Ta₃CdB₈ (No. 191) | DFT-r2SCAN (remark: doubtful: it relaxed to a cell whose proportions differ from the given one's by over 8%) | V/N: 10.6 Å³ per atom
AlLa₂Mg (No. 123) | DFT-HSE06 | V/N: 29.5 Å³ per atom
Li₃RbCsI₅ (No. 8) | DFT-r2SCAN | V/N: 38.2 Å³ per atom
Ca₃SeC₃ (No. 65) | HISS | V/N: 21.0 Å³ per atom
Zn₂HgCdTe₄ (No. 8) | DFT-PBEsol | V/N: 30.9 Å³ per atom
NbLi₃S₃Te (No. 160), +1% biaxial strain in the (0001) plane | DFT-r2SCAN | V/N: 29.8 Å³ per atom
CaRuRhAs2 (I-4m2) | optB88-vdW | V/N: 18.8 Å³ per atom
Ga2Sc3N5 (R3m) | DFT-r2SCAN | V/N: 13.2 Å³ per atom